{"compound": "SrAcGaTiO6", "space_group": "#129", "system": "(100) surface", "method": "DFT-r2SCAN", "surface energy per unit area [J/m²]": 1.40}
{"compound": "Cs3TaO2(O2)2", "space_group": "#42", "method": "DFT-HSE06", "volume per atom [A^3/atom]": 22.4}
{"compound": "MoPt2", "space_group": "Immm", "method": "DFT-r2SCAN", "density [g/cm^3]": 17.81, "E_hull (compound itself excluded from the hull) [meV per atom]": -70, "atomization energy per atom [eV atom⁻¹]": 6.05, "density of states at the Fermi level [per eV per atom]": 0.60}
{"compound": "BaCaPCl", "space_group": "#160", "method": "r2SCAN+rVV10", "bulk modulus K [GPa]": 35}
{"compound": "Pt6SbS11", "space_group": "#10", "method": "DFT-r2SCAN", "E_form [eV atom⁻¹]": -0.42}
{"compound": "Sc3Ga4O10", "space_group": "#166", "system": "spin-orbit: if heavy", "method": "phonons alone in r2SCAN, at 300 K", "phonon-limited electrical resistivity at 300 K (r2SCAN, including any spin-orbit correction) [μΩ cm]": 85.15, "r2SCAN electron mean free path at 300 K, including any spin-orbit correction [nm]": 6.4}
{"compound": "Na2TlW2Mo2O12", "space_group": "#115", "method": "DFT-r2SCAN", "total magnetic moment per atom [μ_B/atom]": 0.00}
{"compound": "Li3B2C6", "space_group": "#42", "method": "DFT-PBEsol", "E_form [eV atom⁻¹]": -0.21}
{"compound": "Zr5C3As2", "space_group": "R-3m", "method": "DFT-r2SCAN", "width of the hyperbolic energy window [eV]": 0.37, "C* (CIE L*C*h)": 3, "L*": 74, "a* (CIE 1976 L*a*b*)": -3, "colour coordinate b*": 2, "smallest principal value of ħω_p [eV]": 1.91}
{"compound": "MgPdS2", "space_group": "#12", "method": "DFT (LDA)", "modulus of elasticity in shear [GPa]": 28, "Young's modulus of elasticity [GPa]": 76}
{"compound": "ordered K0.875Na0.125NbO2F2", "space_group": "#1", "method": "r2SCANh", "calculated band gap [eV]": 4.26}
{"compound": "PtSnS4", "space_group": "P2/m", "method": "HSE06+D3", "calculated smallest valence-to-conduction band separation at the same k-point [eV]": 2.01, "density [g/cm^3]": 6.26, "E_hull (compound itself excluded from the hull) [meV per atom]": 5}
{"compound": "Sn6SiO8", "space_group": "#216", "method": "DFT-r2SCAN", "total magnetic moment per atom [μ_B/atom]": 0.00}
{"compound": "Rb6PdGe4Cl24", "space_group": "#12", "method": "r2SCAN+rVV10", "volume per atom [A^3/atom]": 28.6}
{"compound": "SrZnSiS4", "space_group": "#144", "method": "r2SCAN+rVV10", "hydrostatic piezoelectric coefficient dh [pC/N]": 0.3, "lowest eigenvalue of the piezoelectric strain tensor d_3jk (field along polar axis 3) [pC/N]": -0.4, "largest shear component of the piezoelectric tensor dij [pC/N]": 2.8, "maximum thickness-shear mode (TSM) coupling k² [%]": 0.2}
{"compound": "PtPSCl", "space_group": "Pc", "method": "r2SCAN with the gap of HSE06, with independent particles", "imaginary refractive index k of the film at 248 nm": 1.41, "optical constant n of the film at a wavelength of 248 nm": 2.66}